Computed values

compound	space group	method	result
Ti3Ru4Ga	R-3m	r²SCAN	elastic constant (C11) 368 GPa; elastic constant (C12) 154 GPa; elastic constant (C13) 169 GPa; elastic constant (C33) 357 GPa; elastic constant (C44) 113 GPa; elastic constant (C14) 14.5 GPa
V$_3$O$_5$F	Pc	r2SCAN+U	elastic constant (C11) 276 GPa; elastic constant (C12) 173 GPa; elastic constant (C13) 152 GPa; elastic constant (C22) 276 GPa; elastic constant (C23) 154 GPa; elastic constant (C33) 369 GPa
ScAg$_4$	I4/m	r²SCAN	bulk modulus 103 GPa
Sr$_2$Mg$_2$Ag	C2/c	r²SCAN	elastic constant (C11) 36.3 GPa; elastic constant (C12) 20.7 GPa; elastic constant (C13) 20.1 GPa; elastic constant (C22) 39.7 GPa; elastic constant (C23) 18.8 GPa; elastic constant (C33) 42.8 GPa
La$_2$Pt$_5$Ga$_4$	Fmmm	r²SCAN	nearest neighbours (Pt–Ga) 2.51 Å; nearest neighbours (La–Ga) 3.23 Å
CrO$_3$	Pmc2$_1$	r2SCAN+rVV10	mean electron mass 1.80 electron masses
FeRh$_2$Pd	R-3m	r²SCAN	electrons per atom (filled shells, Fe 3d) 6.5; band centre from the Fermi level (filled shells, Fe 3d) -3.44 eV; electrons per atom (filled shells, Rh 4d) 8.3; band centre from the Fermi level (filled shells, Rh 4d) -2.69 eV; electrons per atom (filled shells, Pd 4d) 9.3; band centre from the Fermi level (filled shells, Pd 4d) -2.77 eV
KAl$_2$Br$_7$	P2$_1$/c	r2SCAN+rVV10	shear modulus 4.7 GPa; Young's modulus 12.3 GPa; Poisson ratio 0.31; density 3.27 g/cm³; hydrostatic bulk modulus 10.4 GPa; universal anisotropy index 0.97
SrCa$_2$Sb$_2$	P-3m1	r2SCAN+rVV10	mean Bader charge (Sr) 1.44 e; mean Bader charge (Ca) 1.39 e; mean Bader charge (Sb) -2.11 e
AgGa5Te8	P-42m	r2SCAN+rVV10	volume 30.7 Å³ per atom
RaAgAmSe$_3$	Cmcm	r2SCAN+rVV10	states at the Fermi level 0.53 per eV per atom
Sr$_2$ZnGa	P2$_1$/m	r²SCAN	resistivity times mean free path along worst axis 45.0 ×10⁻¹⁶ Ω m²
Y$_2$RhPt	Pmc2$_1$	r²SCAN	mean Bader basin volume (Y) 15.3 Å³; mean Bader basin volume (Rh) 26.8 Å³; mean Bader basin volume (Pt) 28.8 Å³
RbNiCr$_2$O$_8$	P-3	r2SCAN+U	volume 14.6 Å³ per atom
Y$_3$Pt$_{12}$Ga	P4/mmm	r²SCAN	absorption of a small sphere in water (400 to 700 nm) 9.1 μm²/μm³; absorption of a small sphere in water (700 to 1350 nm) 5.3 μm²/μm³
C$_{12}$H$_{20}$N$_2$OSi	P2$_1$	r2SCAN+rVV10	electrons per atom (filled shells, N 2p) 3.1; band centre from the valence band top (filled shells, N 2p) -3.90 eV; electrons per atom (filled shells, H 1s) 0.7; band centre from the valence band top (filled shells, H 1s) -5.09 eV; electrons per atom (filled shells, Si 3p) 1.5; band centre from the valence band top (filled shells, Si 3p) -4.13 eV
RuIr2Ga4	I4/mmm	r²SCAN	colour CIELAB (L*) 82; colour CIELAB (a*) -3; colour CIELAB (b*) 3; colour CIELAB (C*) 5
HfRhGa	P-62m	r²SCAN	mean Bader basin volume (Hf) 13.5 Å³; mean Bader basin volume (Rh) 20.6 Å³; mean Bader basin volume (Ga) 15.5 Å³
ScMg$_2$Ir	Cmcm	r²SCAN	interband ε2 (3 eV) 12; interband ε2 (5 eV) 7.3
RaSr$_4$Cl$_{10}$	R-3m	r2SCAN+rVV10	mean electron mass 0.45 electron masses
Na$_6$AuBr$_8$	I4/mmm	r2SCAN+rVV10	energy above hull 39 meV/atom; cohesive energy 2.94 eV/atom; density 4.03 g/cm³; formation energy with spin-orbit coupling -1.434 eV/atom
BaCa2YPt	P4/mmm	r²SCAN	colour CIELAB (L*) 77; colour CIELAB (a*) -2; colour CIELAB (b*) 5; colour CIELAB (C*) 5
Tl3Ac2UTe6	C2/m	HSE06	computed band gap 1.60 eV
Sc$_3$HfAs$_4$	Cmmm	r²SCAN	unscreened plasma energy of free electrons 4.10 eV; lowest plasmon 17.88 eV; sunlight absorbed by an opaque piece 58 %; daylight through a 10 nm film 34 %; width of hyperbolic range 0.00 eV; mean interband ε2 from 800 to 2500 nm 7.1